DFT results

HfV2In [P4/mmm] by AM05 (remark: not the ground state; doubtful) -> volume 17 Å³/atom
La2Pd2ZnCd [P-3m1] by mBEEF (remark: doubtful: it includes the strain energy of another functional's geometry) -> energy of formation -0.7 eV/atom